Calculated properties

crystal	case	method	remark	result
(101) surface of α-cristobalite SiO2 with 4.9 Q³ silanols/nm²	band of the C-C stretch of CH bonded to two C and Hf (mixed with the bend of CH bonded to two C and Hf; the higher in wavenumber of 2 such; 4 modes per cell) at the reacting site before the step O-Hf(C5H5)2Cl* + H2O → O-Hf(C5H5)2(OH)* + HCl (earlier: HfCp2Cl2 binds at O-H and loses Cl as HCl), cell area 1.6 nm²	DFT (PBEsol)	not checked against measurements	absolute IR intensity A per cell (E-field perpendicular to the surface) 1.4 km/mol
hydrogen-terminated silicon (100)-(2×1) with one hydrogen atom at each end of every dimer	band of the skeletal bend at Si bonded to C, two O and Si (mixed with the skeletal bend at CH2 bonded to two C; the lower in wavenumber of 2 such; one mode per cell) at the reacting site after the step Si-H* + Si(nPr)(OMe)3 → Si-Si(nPr)(OMe)2* + MeOH, cell area 1.2 nm²	rev-vdW-DF2	not checked against measurements; the product may have lower forms; less sure, as it couples to atoms that were held	absolute IR intensity A per cell (E-field perpendicular to the surface) 0.0 km/mol
amorphous InGaZnO4 with 6.9 OH/nm²	band of the O-H stretch of weakly hydrogen-bonded OH bonded to Ga and In (one mode per cell) at the reacting site before the step O-H* + O-SiH3* → (O)2SiH2* + H2 (earlier: SiH3(NiPr2) binds at O-H and loses NiPr2 as HNiPr2), cell area 1.2 nm²	DFT (PBEsol)	not checked against measurements; one small patch, and a learned potential made the glass; rough, from few k-points	infrared band strength per cell, summed over the two in-plane axes 460 km/mol
hydroxylated m-HfO2(-111) with 2.3 terminal and 2.3 bridging OH groups per nm²	band of the symmetric Hf-O stretch of OH bonded to two Hf (2 modes per cell) at the reacting site before the step O-H* + O-Hf(OH)3* → (O)2Hf(OH)2* + H2O (earlier: HfCl4 binds at O-H and loses Cl as HCl, then H2O replaces the grafted group's Cl with OH, releasing HCl (three times)), cell area 1.3 nm²	r²SCAN+rVV10	not checked against measurements; less sure, as it couples to atoms that were held	absolute IR intensity A per cell (E-field perpendicular to the surface) 5.8 km/mol